{"compound": "Ni adatom on freestanding monolayer 2H-WSe2 under 4% biaxial tensile strain", "method": "r2SCAN+rVV10", "most stable charge state for E_F at midgap [e]": 0.00}